crystal, system, method, remark, result
InGaZnO4 in a low-density amorphous state at 5.53 g/cm³, "In atom (bonded to 6 O at 2.05 to 2.35 Å), defect-free, melt-quenched sample 5", HSE06 on r2SCAN geometries, "such values missed their lab check, which had only other elements; a learned potential made the glass", ¹¹⁵In NQCC (C_Q) -157 MHz
amorphous In-Zn-O with In:Zn = 1:1, "In atom (bonded to 6 O at 2.14 to 2.36 Å), defect-free, melt-quenched sample 1", r2SCAN, "such values missed their lab check, which had only other elements; a learned potential made the glass", ¹¹⁵In NQCC (C_Q) -190 MHz; EFG tensor asymmetry 0.86
amorphous In-Zn-O with In:Zn = 5:1, "In atom (bonded to 6 O at 2.13 to 2.24 Å), defect-free, melt-quenched sample 1", r2SCAN, "such values missed their lab check, which had only other elements; a learned potential made the glass", ¹¹⁵In NQCC (C_Q) -163 MHz; EFG tensor asymmetry 0.42
amorphous In-Ga-Zn oxide (In:Ga:Zn = 10:1:1), "In atom (bonded to 6 O; 2.72 Å from the defect) at interstitial H (charge -1; as a hydroxyl; nearest metals In at 2.6 Å, Zn at 2.6 Å, In at 2.7 Å, In at 2.8 Å and Zn at 2.9 Å)", LAK on r2SCAN geometries, "such values missed their lab check, which had only other elements; a learned potential made the glass; it may ionize in a larger cell; metals trap two of the electrons, and in HSE06 such forms are almost never as stable as charge +1", ¹¹⁵In NQCC (C_Q) 179 MHz
a-InGaZnO (In:Ga:Zn = 5:1:6), "In atom (bonded to 6 O; 3.03 Å from the defect) at an O vacancy holding one H (charge -1; as H on metal; the missing O was bonded to 2 In and 2 Zn; nearest metals Zn at 1.8 Å, In at 2.0 Å, Zn at 2.3 Å, In at 2.7 Å and In at 3.7 Å)", r2SCAN, "such values missed their lab check, which had only other elements; a learned potential made the glass; it may ionize in a larger cell; metals trap two of the electrons, and in HSE06 such forms are almost never as stable as charge +1", ¹¹⁵In NQCC (C_Q) 173 MHz; EFG tensor asymmetry 0.57
amorphous In-Zn oxide (In:Zn = 1:3), "In atom (bonded to 6 O; 3.85 Å from the defect) at interstitial H (charge +1; as a hydroxyl; nearest metals Zn at 2.4 Å, Zn at 2.4 Å, Zn at 2.4 Å, In at 2.5 Å and In at 2.7 Å)", LAK on r2SCAN geometries, "such values missed their lab check, which had only other elements; a learned potential made the glass", ¹¹⁵In NQCC (C_Q) -139 MHz
a-InGaZnO (In:Ga:Zn = 3:1:1), "In atom (bonded to 5 O at 2.05 to 2.29 Å), defect-free, melt-quenched sample 4", r2SCAN, "such values missed their lab check, which had only other elements; a learned potential made the glass", ¹¹⁵In NQCC (C_Q) 242 MHz; EFG tensor asymmetry 0.84
a-InGaZnO (In:Ga:Zn = 4:1:1), "In atom (bonded to 6 O; 3.48 Å from the defect) at an O vacancy holding one H (charge -1; as H on metal; the missing O was bonded to 4 In; nearest metals In at 1.8 Å, In at 2.0 Å, In at 2.6 Å, In at 2.8 Å and In at 3.4 Å)", r2SCAN, "such values missed their lab check, which had only other elements; a learned potential made the glass; it may ionize in a larger cell; metals trap two of the electrons, and in HSE06 such forms are almost never as stable as charge +1", ¹¹⁵In NQCC (C_Q) 97 MHz; EFG tensor asymmetry 0.08
a-InGaZnO (In:Ga:Zn = 4:2:3), "In atom (bonded to 6 O; 3.97 Å from the defect) at an O vacancy holding two H (charge 0; as two H on metals; the missing O was bonded to 3 In and 1 Zn; nearest metals Zn at 2.1 Å, In at 2.2 Å, In at 2.3 Å, In at 2.5 Å and Zn at 3.1 Å)", HSE06 on r2SCAN geometries, "such values missed their lab check, which had only other elements; a learned potential made the glass", ¹¹⁵In NQCC (C_Q) -121 MHz
a-InGaZnO (In:Ga:Zn = 2:1:3), "In atom (bonded to 6 O; 3.05 Å from the defect) at interstitial H (charge +1; as a hydroxyl; nearest metals Ga at 2.4 Å, In at 2.6 Å, In at 2.7 Å, In at 2.8 Å and In at 3.1 Å)", LAK on r2SCAN geometries, "such values missed their lab check, which had only other elements; a learned potential made the glass", ¹¹⁵In NQCC (C_Q) 215 MHz
amorphous In-Zn oxide (In:Zn = 2:1), "In atom (bonded to 6 O at 2.05 to 2.37 Å), defect-free, quenched sample 1", r2SCAN with semicore states, "such values missed their lab check, which had only other elements; a learned potential made the glass; the sign means little, as η is near 1", ¹¹⁵In NQCC (C_Q) 231 MHz
a-InGaZnO (In:Ga:Zn = 1:1:2), "In atom (bonded to 3 O and 1 H; to 4 O without the defect; 1.80 Å from the defect) at an O vacancy holding two H (charge +2; as one H on metal and a hydroxyl; the missing O was bonded to 1 In, 1 Ga and 2 Zn; nearest metals In at 2.0 Å, Zn at 2.2 Å, Zn at 2.4 Å, Ga at 2.6 Å and Zn at 3.5 Å)", LAK on r2SCAN geometries, "such values missed their lab check, which had only other elements; a learned potential made the glass; includes a lasting rearrangement of the glass; the sign means little, as η is near 1", ¹¹⁵In NQCC (C_Q) 108 MHz